Task: estimate the HSE06 ΔSCF on r²SCAN+rVV10 geometries result for an O atom (bonded to H and C; donating an H bond to O) of intact adsorbed acetylacetone (enol) on F-terminated monoclinic HfO<sub>2</sub>(001) (7.6 bridging F/nm²) (adsorption density 0.95 nm⁻²) (remark: its lab check passed, but had no case like this; one of several forms of this termination; the surface is metastable, as it has a lower form).
Answer: O 1s BE (vs. E<sub>vac</sub> of the adsorbate-free surface, one-point calibration to experiment) 539.64 eV and O 1s relative binding energy (substrate line set to zero) 3.16 eV

Q: What does HSE06 ΔSCF on r²SCAN+rVV10 geometries give for an O atom (in C6H15O6Si; bonded to C and Si; accepting an H bond from O; one of 3 alike) of the adsorbed product of the step O-Si(OEt)3* + O3 → O-Si(OEt)2(OCHMe-OOOH)* (earlier: Si(OEt)4 binds at O-H and loses OEt as EtOH) on α-cristobalite SiO2(101) with 4.9 single silanols per nm² (coverage 0.61 per nm²) (remark: its lab check passed, but had no case like this; the product may have lower forms)?
A: The O 1s BE (vs. E<sub>vac</sub> of the adsorbate-free surface, one-point calibration to experiment) is 538.39 eV and the O 1s relative binding energy (substrate line set to zero) is 0.44 eV.

Q: What does r²SCAN ΔSCF on r²SCAN+rVV10 geometries give for an O atom (in HO2; bonded to H and O; accepting an H bond from O, donating an H bond to O) of the adsorbed product of the step OH* + H2O2 → OOH* + H2O on hydroxylated rutile SnO<sub>2</sub>(110) (OH_t 4.7 nm⁻², OH_br 4.7 nm⁻²) (adsorption density 0.78 nm⁻²) (remark: its lab check passed, but had no case like this; the product may have lower forms)?
A: The O 1s BE (vs. E<sub>vac</sub> of the adsorbate-free surface, one-point calibration to experiment) is 538.48 eV, the O 1s relative binding energy (substrate line set to zero) is 2.48 eV, the initial-state contribution to the O 1s core-level shift relative to the substrate peak is 1.24 eV and the screening component of the substrate-referenced oxygen 1s binding-energy shift is 1.24 eV.

Task: estimate the r²SCAN ΔSCF on r²SCAN+rVV10 geometries result for a surface O atom (bonded to 2 H and 3 Mg; donating an H bond to F, donating an H bond to O; 0.2 Å above the adsorbate-free surface's top heavy atom) beside intact adsorbed WF6 on MgO with a hydroxylated (111) face carrying bridging OH at an areal density of 13.1 nm⁻² (adsorption density 1.09 nm⁻²) (remark: its lab check passed, but had no case like this; at best metastable, as a reacted form is lower; a bond of the surface opens).
Answer: O 1s BE (vs. E<sub>vac</sub> of the adsorbate-free surface, one-point calibration to experiment) 536.36 eV, O 1s relative binding energy (substrate line set to zero) 4.13 eV, initial-state contribution to the O 1s core-level shift relative to the substrate peak 3.12 eV and screening component of the substrate-referenced oxygen 1s binding-energy shift 1.01 eV

Q: What does PBEsol ΔSCF on r²SCAN+rVV10 geometries give for a surface O atom (bonded to 2 H and Zn; donating 2 H bonds to O; 0.7 Å above the adsorbate-free surface's top heavy atom) beside intact adsorbed Mo(CO)6 on hydroxylated wurtzite ZnO(0001), with 5.6 bridging OH per nm² (coverage 0.92 per nm²) (remark: its lab check passed, but had no case like this; the slab has an unscreened polarization field; the slab's own field lowers the top's lines by roughly 0.2 eV against the substrate's; a bond of the surface opens)?
A: The O 1s BE (vs. E<sub>vac</sub> of the adsorbate-free surface, one-point calibration to experiment) is 536.01 eV and the O 1s relative binding energy (substrate line set to zero) is 2.49 eV.

Q: What does HSE06 ΔSCF on r²SCAN+rVV10 geometries give for an O atom (bonded to C and Si, and to Al of the surface) of intact adsorbed Si(OEt)4 on amorphous Al<sub>2</sub>O<sub>3</sub> with 7.2 OH groups/nm² (adsorption density 0.45 nm⁻²) (remark: its lab check passed, but had no case like this; one small patch, and a learned potential made the glass; the surface is metastable, as it has a lower form)?
A: The O 1s BE (vs. E<sub>vac</sub> of the adsorbate-free surface, one-point calibration to experiment) is 538.60 eV and the O 1s relative binding energy (substrate line set to zero) is 2.61 eV.

Task: estimate the r²SCAN ΔSCF on r²SCAN+rVV10 geometries result for a surface O atom (bonded to H and In, and to Hf of the adsorbate; 0.5 Å above the adsorbate-free surface's top heavy atom) beside reacted Hf(NMe2)4 (turned into C8H25HfN4 (with H from the slab, on In and O)) on hydroxylated bixbyite In<sub>2</sub>O<sub>3</sub>(111) surface with 3.4 bridging OH groups per nm² (adsorption density 0.56 nm⁻²) (remark: its lab check passed, but had no case like this; other products may be lower).
Answer: O 1s BE (vs. E<sub>vac</sub> of the adsorbate-free surface, one-point calibration to experiment) 535.63 eV, O 1s relative binding energy (substrate line set to zero) 1.76 eV, initial-state contribution to the O 1s core-level shift relative to the substrate peak 0.63 eV and screening component of the substrate-referenced oxygen 1s binding-energy shift 1.13 eV